Simulation summary

ZnAgKS₂ (Cmme) by r²SCAN+rVV10 → potassium electric field gradient (V_zz) -0.65 ×10²¹ V/m², EFG asymmetry (K) 0.45, absolute value of the nuclear quadrupole coupling constant of potassium 0.945 MHz, highest ν_NQR(K) 0.488 MHz, silver electric field gradient (V_zz) -22.2 ×10²¹ V/m², EFG asymmetry (Ag) 0.42
C₁₁H₁₂N₆O₃ (Cc) by r²SCAN+rVV10 → density of states effective mass for electrons 6.6 mₑ, CB effective density of states at room temperature 4.3e+20 cm⁻³, energy offset of the second conduction band from the first 0.02 eV, effective hole mass 4.9 mₑ, effective hole mass for density of states calculations 7.7 mₑ, 300 K effective density of valence-band states N_V 5.4e+20 cm⁻³
Hf3ZrZn8 (P3m1) by r²SCAN → unscreened plasma frequency 3.15 eV, root-mean-square Fermi velocity 3.92 ×10⁵ m/s, ρ·λ 21.3 ×10⁻¹⁶ Ω m², ω_p,min 2.98 eV, largest intraband plasma frequency 3.24 eV, product of resistivity and electron mean free path along the most favourable axis 20.8 ×10⁻¹⁶ Ω m²
C15 Laves phase CeMg2 (Fd-3m) by r²SCAN → average interband ε₂ between 800 and 2500 nm 48
AlCu₂La (P6₃/mmc) by r²SCAN → elastic shear modulus 20.2 GPa, E 55.8 GPa, ν 0.38, theoretical density 6.12 g/cm³, inverse volume compressibility 76.0 GPa, Ranganathan–Ostoja-Starzewski anisotropy index 6.9
Zn₂Au₅Mg (Fmm2) by r²SCAN → C_abs/V of a small sphere in water (400–700 nm) 22 μm²/μm³, C_abs/V of a small sphere in water (700–1350 nm) 1.7 μm²/μm³
BaLuCo4O7 (Pna21) by r²SCAN+U → ΔH_f -2.05 eV atom⁻¹
Mg₃Si₄O₁₂H₂ (P1̄) by r²SCAN+rVV10 → Bader partial charge averaged over Mg sites 1.76 e, Bader partial charge averaged over H sites 0.58 e, Bader partial charge averaged over Si sites 3.35 e, Bader partial charge averaged over O sites -1.65 e
IrRu₃Ti₄ (Pmmm), 193Ir Mössbauer spectrum by r²SCAN → isomer shift at Ir nuclei with respect to a metallic Ir absorber 1.47 mm/s
Ru₃MoTi₄ (P4/mmm) by r²SCAN → second-order elastic constant C11 375 GPa, second-order elastic constant C12 153 GPa, second-order elastic constant C13 124 GPa, second-order elastic constant C33 387 GPa, second-order elastic constant C44 76.0 GPa, second-order elastic constant C66 76.1 GPa
PdCr2O6 (Pnnm) by r²SCAN+U → energy above the convex hull 54 meV/atom, theoretical density 5.50 g/cm³
ZnLa₃Si (P1̄) by r²SCAN → bulk modulus 37 GPa
KLi2MoF6 (C2) by r²SCAN+U shifted to the HSE06 gap → index of refraction for b-polarized light (589 nm) 1.44, index of refraction at 589 nm for light polarized 18° from the c-axis 1.45, index of refraction at 21° to the a-axis for a wavelength of 589 nm 1.46
YMg2Pt9 (R-3m) by r²SCAN → C_abs/V of a small sphere in water (400–700 nm) 16 μm²/μm³, C_abs/V of a small sphere in water (700–1350 nm) 3.9 μm²/μm³
PtZnIn4 (P4/mmm) by r²SCAN → reflectance at a wavelength of 450 nm 75 %, reflectance at a wavelength of 550 nm 71 %, reflectance at a wavelength of 633 nm 68 %, reflectance at a wavelength of 650 nm 68 %
Mg₃(AsO₄)₂ (magnesium arsenate) (P2₁/c) by r²SCAN → average volume per atom 13.2 Å3/atom